C dangling bond back-bonded to three C atoms near the SiO2/diamond(111) interface, 0.7 Å into the diamond from interface 2, total charge 0, reaction: C• + H2 → C-H + H; r2SCAN + harmonic transition-state theory (remark: one path at one site in one model; only H's modes are counted; no tunnelling; not checked against measurements); forward kinetic isotope effect, k_H/k_D, at 125 °C 2.9; forward kinetic isotope effect, k_H/k_D, at 400 °C 2.3; kinetic isotope effect on the reverse rate constant, k_H/k_D, at 125 °C 2.4; kinetic isotope effect on the reverse rate constant, k_H/k_D, at 400 °C 1.9